Calculated properties

| Formula | Space group | System | Method | Remark | Result |
|---|---|---|---|---|---|
| low-cristobalite SiO2(101) (single-silanol coverage: 4.9 nm⁻²) | - | band of the Si-O stretch of OH bonded to Si (the 3rd highest in wavenumber of 3 such; one mode per cell) at the reacting site after the step O-H* + Si(nPr)(OMe)3 → O-Si(OMe)3* + C3H8, 1.6 nm² cell | r²SCAN+rVV10 | such values missed their lab check in r2SCAN+rVV10; the product may have lower forms | vibrational frequency in the harmonic approximation 910 cm⁻¹; harmonic frequency ω of the deuterated analog (D for H) 913 cm⁻¹ |
| monoclinic HfO2 | P21/c | Lu on Hf's site next to a vacancy of O, on the O site with 3 Hf neighbours at a mean 2.08 Å, net spin 1 μB at charge 0 and 0 μB at charge -1 | HISS + one-dimensional multiphonon theory with HSE06 coupling | such values missed their lab check badly, and real capture can be far faster | direct NMP electron capture cross section, 300 K, charge state 0 1.9e-16 cm² |